{"formula": "MgCoCr₄O₈", "sg": "I4̄m2", "xc": "r2SCAN+U", "remark": "without LO-TO splitting", "highest zone-center phonon frequency [cm-1]": 685}